Computed values

Task: estimate the PBEsol result for an Al self-interstitial (Al_i) in IrAl (space group Pm-3m) (remark: the same calculation in r2SCAN missed its lab check on diffusion in compounds; a lower path may exist).
Answer: migration barrier 0.29 eV